Compound, Symmetry, Functional, Cell volume per atom [Å³/atom]
YCoC₂H, Amm2, r2SCAN meta-GGA, 9.9